Simulation summary

Q: What does PBEsol give for Y3GaO6 (Cmc2_1, #36)?
A: The CBM effective mass is 0.46 m0.

Q: What does PBE give for Cd5HgS3Se3 (Cm, #8)?
A: The CBM effective mass is 0.05 m0.

Task: estimate the mBJ result for Pb2HfTiO6 (P4/mmm, #123) (at a pressure of 3 GPa).
Answer: CBM effective mass 0.97 m0

Q: What does rSCAN give for Nb5C2Ge2Sn (R3m, #160) (remark: doubtful: it includes the strain energy of another functional's geometry)?
A: The E_f is 0.2 eV per atom.

Q: What does PBE give for CaHfAu8Sb4 (C2/m, #12)?
A: The average volume per atom is 22 Å^3/atom.

Q: What does PBE give for NaAu2 (Fd-3m, #227) (at a pressure of 5 GPa) (remark: doubtful)?
A: The DOS near EF (about ±0.2 eV) is 0.222 states/eV per atom.

Q: What does PBEsol give for Au2Ni2Pd2InGe (P3m1, #156) (at a pressure of 3 GPa)?
A: The average volume per atom is 15 Å^3/atom.

Q: What does GW (G0W0@PBE) give for rutile SnO2 (P42/mnm) (+2.25% shear strain between [100] and [001])?
A: The calculated bandgap energy is 1.7 eV.
When unstrained SnO2 (P42/mnm) is measured, the band gap is 3.5 eV (approximate).

Task: estimate the PBEsol result for CaCdS2O8 (Amm2) (+2.4% uniaxial strain along [100]) (remark: doubtful).
Answer: directionally averaged hole effective mass (harmonic mean) 3.402 m0

Q: What does PBE give for TaNbN2 (C2, #5)?
A: The calculated bandgap energy is 0.5 eV.

Q: What does rev-vdW-DF2 give for Mo2STe3 (P3m1) (+1% biaxial strain in the (0001) plane)?
A: The average volume per atom is 24 Å^3/atom.

Task: estimate the MACE-MPA-0 (machine-learned potential) result for LaSn2 (Cmce, #64) (remark: without LO-TO splitting).
Answer: highest Γ-point phonon frequency 130 1/cm

Task: estimate the PBEsol result for CdSnSi2O6 (C2/c, #15) ((001) biaxial strain, ε = +2.4%).
Answer: average volume per atom 13 Å^3/atom

Q: What does PBE give for Ag4PdNiSn2 (Pm, #6)?
A: The DOS near EF (about ±0.2 eV) is 0.431 states/eV per atom.

Q: What does GFN1-xTB (tight binding) give for B2NAs (R3m, #160)?
A: The average volume per atom is 10 Å^3/atom.

Q: What does revPBE give for RuB4 (Pnnm) (at 2 GPa)?
A: The DOS near EF (about ±0.2 eV) is 0.239 states/eV per atom.